DFT results

Task: estimate the DFT-r2SCAN result for orthorhombic Ag2Yb (space group No. 74).
Answer: reflectivity for light of wavelength 450 nm 72 %, reflectivity for light of wavelength 550 nm 73 %, reflectivity for light of wavelength 633 nm 67 % and reflectivity for light of wavelength 650 nm 67 %

Q: What does DFT-r2SCAN give for orthorhombic GaPtRhZn (space group No. 47)?
A: The reflectivity for light of wavelength 450 nm is 46 %, the reflectivity for light of wavelength 550 nm is 53 %, the reflectivity for light of wavelength 633 nm is 55 % and the reflectivity for light of wavelength 650 nm is 55 %.

Task: estimate the DFT-r2SCAN result for rhombohedral Ba2GaGePt6 (space group No. 166).
Answer: reflectivity for light of wavelength 450 nm 54 %, reflectivity for light of wavelength 550 nm 48 %, reflectivity for light of wavelength 633 nm 50 % and reflectivity for light of wavelength 650 nm 51 %

Task: estimate the DFT-r2SCAN result for Fe2P-type Mn2P (space group P-62m).
Answer: reflectivity for light of wavelength 450 nm 46 %, reflectivity for light of wavelength 550 nm 52 %, reflectivity for light of wavelength 633 nm 54 % and reflectivity for light of wavelength 650 nm 55 %

Q: What does DFT-r2SCAN give for orthorhombic OTi2Zr (space group No. 65)?
A: The reflectivity for light of wavelength 450 nm is 54 %, the reflectivity for light of wavelength 550 nm is 56 %, the reflectivity for light of wavelength 633 nm is 58 % and the reflectivity for light of wavelength 650 nm is 58 %.

Q: What does DFT-r2SCAN give for hexagonal AsB2GeTa4 (space group No. 187)?
A: The reflectivity for light of wavelength 450 nm is 44 %, the reflectivity for light of wavelength 550 nm is 48 %, the reflectivity for light of wavelength 633 nm is 52 % and the reflectivity for light of wavelength 650 nm is 53 %.

Q: What does DFT-r2SCAN give for tetragonal Al3Ir4Ta (space group No. 123)?
A: The reflectivity for light of wavelength 450 nm is 41 %, the reflectivity for light of wavelength 550 nm is 52 %, the reflectivity for light of wavelength 633 nm is 50 % and the reflectivity for light of wavelength 650 nm is 50 %.

Task: estimate the DFT-r2SCAN result for tetragonal Al6Ca (space group No. 125).
Answer: reflectivity for light of wavelength 450 nm 75 %, reflectivity for light of wavelength 550 nm 68 %, reflectivity for light of wavelength 633 nm 64 % and reflectivity for light of wavelength 650 nm 64 %

Task: estimate the DFT-r2SCAN result for NbMn2B4 (space group Immm).
Answer: reflectivity for light of wavelength 450 nm 49 %, reflectivity for light of wavelength 550 nm 53 %, reflectivity for light of wavelength 633 nm 56 % and reflectivity for light of wavelength 650 nm 56 %

Q: What does DFT-r2SCAN give for LuGe2 (space group Cmcm)?
A: The reflectivity for light of wavelength 450 nm is 49 %, the reflectivity for light of wavelength 550 nm is 52 %, the reflectivity for light of wavelength 633 nm is 59 % and the reflectivity for light of wavelength 650 nm is 60 %.

Q: What does DFT-r2SCAN give for orthorhombic Ca2Pd5Zn4 (space group No. 69)?
A: The reflectivity for light of wavelength 450 nm is 54 %, the reflectivity for light of wavelength 550 nm is 60 %, the reflectivity for light of wavelength 633 nm is 60 % and the reflectivity for light of wavelength 650 nm is 60 %.

Task: estimate the DFT-r2SCAN result for CaNi4Ge2 (space group P42/mnm).
Answer: reflectivity for light of wavelength 450 nm 54 %, reflectivity for light of wavelength 550 nm 56 %, reflectivity for light of wavelength 633 nm 61 % and reflectivity for light of wavelength 650 nm 62 %